DFT results

According to GGA-PBE, the HfZrCrN₃(110) surface (No. 107) (film thickness 9.0 Å) has an average nearest-neighbor distance of 2.119 Å, a height difference between the highest and lowest nuclei in the film of 6.845 Å and a closest atom–atom distance of 2.058 Å.

According to r2SCAN+D3(BJ), a two-dimensional (2D) nanosheet of MoW₃S₈ (No. 160) (layer count 1) has an average nearest-neighbor distance of 2.404 Å, a thickness between the outermost atoms of 3.121 Å and a unit-cell edge length a of 6.345 Å.

According to LDA, the MgZnF₄(100) surface (No. 65) (film thickness 6.5 Å) has an average nearest-neighbor distance of 1.922 Å, a height difference between the highest and lowest nuclei in the film of 6.019 Å and a closest atom–atom distance of 1.869 Å.

According to GGA-PBEsol, the GaAl₄P₂Sb₃(112̄0) surface (No. 160) (film thickness 4.2 Å) has an average nearest-neighbor distance of 2.459 Å, a height difference between the highest and lowest nuclei in the film of 2.990 Å and a closest atom–atom distance of 2.296 Å.

At the GGA-PBE level, the (110) surface of rock-salt CdTe (Fm-3m) (10.7 Å film) shows an average nearest-neighbor distance of 2.958 Å, a height difference between the highest and lowest nuclei in the film of 8.763 Å and a closest atom–atom distance of 2.902 Å.

At the GGA-PBE level, the Al₅InN₆(101̄0) surface (No. 157) (film thickness 14.4 Å) shows an average nearest-neighbor distance of 1.891 Å, a height difference between the highest and lowest nuclei in the film of 13.29 Å and a closest atom–atom distance of 1.789 Å.

According to GGA-PBE, a slab model of the (112̄0) surface of CaAl₂Si₂ (around 8 angstroms thick, outermost calcium swapped out for magnesium) has an average nearest-neighbor distance of 2.569 Å, a thickness between the outermost atoms of 6.600 Å and a nearest-neighbour distance from a substitution site to the rest of the slab of 2.701 Å.

According to GGA-PBEsol, the (11-20) surface of GeSi2C2Sn (P3m1) (5.2 Å film) has an average nearest-neighbor distance of 1.968 Å, a height difference between the highest and lowest nuclei in the film of 4.837 Å and a closest atom–atom distance of 1.653 Å.